[HSE06] Zn4SeS3 in P-43m, interstitial Na atom (Na_i), alloy with ordered site occupancies: nearest-neighbour Na–Zn distance, charge state +1 = 2.62 Å